Simulation summary

compound, space group, case, functional, remark, A_iso(⁵¹V) [MHz], dipolar ⁵¹V hyperfine coupling T (A∥ = a_iso + 2T) [MHz]
monoclinic HfO2, P21/c, "vanadium (V, which isn't a vacancy) on Hf's site, charge -1, spin 1, about C1 symmetry, nucleus: V with 7 O at 2.02 to 2.30 Å, part of the defect and with the most spin", DD-PBE0 on HSE06 geometries, "transition-metal guests' couplings missed their lab check; the orbital term is left out, and may be large", -141, 22.3